Calculated properties

| Crystal | Space group | System | Functional | Remark | Result | experimental value |
|---|---|---|---|---|---|---|
| CrPSe4 | C2/m | 2D sheet, 1-layer slab | DFT-LDA | - | total magnetic moment per atom 0.50 Bohr magnetons per atom | - |
| Al4AsGaP4(11-20) surface | R3m | t_film = 7.8 Å | DFT-LDA | - | CBM depth below vacuum 4.50 eV | - |
| CdSe2Te2Zn3 | Cmm2 | - | PBE+D3(BJ) | doubtful: it includes the strain energy of another functional's geometry | ΔEf -0.54 eV atom⁻¹ | - |
| N2ScTi | R-3m | neutral Sc vacancy, supercell of 28 atoms | GGA-PBEsol | - | density of states N(E) averaged over approximately EF ± 0.4 eV 0.236 states/eV per atom | - |
| I4PbSn | R-3m | - | HSE | - | computed largest gap near EF 2.564 eV; computed HOMO-LUMO gap 2.564 eV | - |
| delafossite AgAlO2 | R-3m | neutral Ag vacancy, 28-atom cell, from the pure elements | GGA-PBE | - | defect formation energy 1.15 eV | - |
| O2Ti3(10-11) surface | R-3c | t_film = 8.4 Å | GGA-PBE | doubtful: it includes the strain energy of another functional's geometry | surface energy 1.66 J/m2 | - |
| ordered Sb2Se1.5Te1.5 | Cm | 2D sheet, 3-layer | r²SCAN+D3(BJ) | - | computed Eg (direct) 0.294 eV | - |
| AsGa6P2Sb3 | P31m | - | MACE-MPA-0 (machine-learned potential) | - | compression modulus 58 GPa | - |
| NiSi4Ti3 | Pm | - | r²SCAN | - | density of states N(E) averaged over approximately EF ± 0.4 eV 0.535 states/eV per atom | - |
| ZrO2 | P42/nmc | (100) surface, 9.0 Å film | rSCAN | doubtful: it includes the strain energy of another functional's geometry | surface energy 1.62 J/m2 | ZrO2 (tetragonal, P42/nmc): mean surface energy = 0.9 J/m² (powder, nanostructure, surface enthalpy, nanocrystalline, area from XRD crystallite size, oxide melt solution calorimetry) |
| ordered Ga0.25Al0.75N | Pm | - | GGA-PBEsol | - | lattice constant a 5.417 Å; b-axis lattice constant 3.130 Å; c lattice constant 10.09 Å; density 4.014 g cm⁻³; average distance from each atom to its closest neighbor 1.897 Å; angle between the a and c axes of the conventional cell 90.00 degrees | - |
| h-Al2Ti(100) surface | - | t_film = 11.8 Å | GGA-PBEsol | doubtful: it includes the strain energy of another functional's geometry | surface energy 1.93 J/m2 | - |
| BiIn | - | slab model of the (100) surface, ca. 12 Å thick, outermost bismuth exchanged for phosphorus | GGA-PBE | - | average distance from each atom to its closest neighbor 2.844 Å; vertical distance between the top and bottom atoms 9.369 Å; substituent–host NN distance in the slab 2.638 Å | - |
| AlIn3P4 | P-43m | - | PET-OMat-S (machine-learned potential) | - | Voigt–Reuss–Hill shear modulus 34.16 GPa; aggregate Young's modulus Y (VRH) 87.19 GPa; AlP–InP mixing energy (F-43m endmembers as reference) 6.874 meV per atom; νH 0.276; Vickers hardness (empirical model) 5.158 GPa; aggregate compressional wave velocity VP 5.168 km/s | - |
| HfO12Sr4TiZr2 | P4/m | - | GGA-PBEsol | - | ⟨ε∞⟩ 4.959 | - |